Within a mean-field microkinetic model on rev-vdW-DF2 (worse than guessing on published processes), thermal ALD of rhodium on Rh(111) with RhH(PF<sub>3</sub>)<sub>4</sub> as the precursor, followed by O<sub>2</sub> and then CH<sub>3</sub>OH (doses: 10 Pa for 2 s then 100 Pa for 10 s then 100 Pa for 10 s, with 5 s purges) (remark: this model missed its lab check; self-limited growth; the precursor alone deposits more if its residues can form a compound; growth that counts as self-limited may still rise with the dose) is found to have a net Rh loading per cycle at T = 200 °C of 1.9 atoms/nm² and a net Rh loading per cycle at T = 400 °C of 0.62 atoms/nm².